Simulation summary

Formula; Space group; System; Theory; Result
Zr4CN2O; Cmmm; -; DFT (PBEsol); E_form -1.92 eV atom⁻¹
ordered Sn0.5Ge0.5O2; C2/m, No. 12; neutral V_{O} (next to 1 Ge and 2 Sn), periodic cell with 36 atoms; DD-r2SCANH; "theoretical max. energy gap near EF 4.147 eV; theoretical energy separation between the highest filled and lowest empty states 4.147 eV"
scheelite-type ReRbO4 (001); -; slab thickness = 16.2 Å; BEEF-vdW; valence band maximum below the vacuum level 7.85 eV
palmierite-type Nb2Ba3O8; R-3m, No. 166; Si_{O} (2-fold site), 1 out of 32; DFT (PBEsol); total spin moment per cell 2 Bohr magnetons